DFT results

Compound, System, Functional, Remark, Energy relative to 0.875 rock-salt CaO + 0.125 wurtzite BeO [meV per formula unit]
Be-doped rock-salt CaO (2 Be replacing Ca in 16 formula units), "1 SQS cell, stress = 0", LDA, not checked against measurements, 215.8